Simulation summary

r2SCAN meta-GGA gives a neutral H interstitial in Ba2ZrSnO6 (P4/mmm) (30-atom cell) a largest shift of a host atom of 0.165 Å. r2SCAN meta-GGA predicts that an Al1 Ga1 N1 P1(11-20) slab (No. 160) (7.0 Å film) has an ionization potential of 5.0 eV.